Task: estimate the r2SCAN result for in-plane diffusion of Si in the Σ3 (111)/[11̄0] symmetric tilt GB of BCC Mo (remark: this method missed its lab check).
Answer: energy of the substitutional Si above the most stable state of Si there 0.00 eV and energy of the Si interstitial or interstitialcy above the most stable state of Si there 0.11 eV

Task: estimate the HSE06 result for the complex formed by N on the O site and S on the O site (N(O)–S(O)) in beta-Ga₂O₃ (charge 0, spin 1/2, on the O site with 3 Ga at a mean 1.91 Å and the O site with 3 Ga at a mean 1.87 Å, about C1 symmetry, nucleus: Ga with 4 O at 1.83 to 1.86 Å, 3.29 Å from the atom with the most spin) (remark: this charge is never the stable one; the isotropic part lacks core polarization).
Answer: principal ⁶⁹Ga hyperfine value (smallest in size) -7.47 MHz, principal ⁶⁹Ga hyperfine value (middle in size) -8.55 MHz and principal ⁶⁹Ga hyperfine value (largest in size) -8.76 MHz

Q: What does G0W0@ωB97X-D3(BJ)//ωB97X-D3(BJ) give for gaseous SiCl3(NHtBu) (name: (tert-butylamino)trichlorosilane) (remark: not checked against measurements)?
A: The binding energy of occupied level 17 (counted from the highest, with levels of like energy grouped) is 22.7 eV, the binding energy of occupied level 18 (counted from the highest, with levels of like energy grouped) is 24.8 eV, the binding energy of occupied level 19 (counted from the highest, with levels of like energy grouped) is 25.2 eV, the binding energy of occupied level 20 (counted from the highest, with levels of like energy grouped) is 26.2 eV and the binding energy of occupied level 21 (counted from the highest, with levels of like energy grouped) is 28.3 eV.

Q: What does rev-vdW-DF2 give for Ru(chd)(CO)3 adsorbed on Al/Ru-terminated RuAl(110) (chd: 1,3-cyclohexadiene)?
A: The zero-point energy change on adsorption is -0.05 eV, the net Bader charge on the adsorbate is -2.09 e, the work function change on adsorption (one adsorbate per 1.77 nm²) is -0.34 eV and the highest harmonic wavenumber of the adsorbate is 3109 cm-1.

Q: What does TASK give for a single oxygen vacancy near the interface between (100)-oriented orthorhombic HfO₂ and the amorphous Al₂O₃ beneath it (4.6 Å deep on the o-HfO₂ side of interface 2, site bound to 3 Hf) (remark: one site in one model; a metastable level in HSE06; the same calculation in HSE06 missed its lab check)?
A: The transition level above valence band of orthorhombic HfO2 (0/-1) is 5.09 eV and the transition level above valence band of orthorhombic HfO2 (-1/-2) is 4.78 eV.

Task: estimate the PBEsol result for randomly distributed Rh_Cu substitutional defects in Cu [#225] (12.0 defects per 100 lattice sites).
Answer: density 9.75 g/cm³ and volume change from the perfect crystal with as many sites (uncertain by 0.5 points or more) 3.2 %

Q: What does PBE0-D3(BJ) on r2SCAN+rVV10 geometries give for the reaction Si-O + NH3 → Si-NH2 + H-O of one molecule with one Si-O bond in amorphous-phase ZrSiO₄ (at one 1.64 Å bond of the attacked SiO4 unit, selected for low transition-state energy, the leaving O bound to 1 Si and 2 Zr at 100° and 137° from the bond) (remark: the same calculation in r2SCAN+rVV10 missed its lab check on reaction energies; a learned potential made the glass; other bonds change too; the search is unsure in glasses with a metal)?
A: The reaction energy (from the free gas and the empty glass, negative if favourable) is -0.15 eV.

Task: estimate the r2SCAN result for a Ga atom (neighbours O at 1.88, 1.91, 1.94, 1.95 and 2.04 Å; nearest metal Ga at 3.13 Å) in amorphous oxide of In and Ga in the atomic ratio 1:5 (no defects, quench #3) (remark: not checked against measurements; a learned potential made the glass).
Answer: initial-state Ga 1s binding-energy shift (relative to its element's mean in the defect-free film) 0.01 eV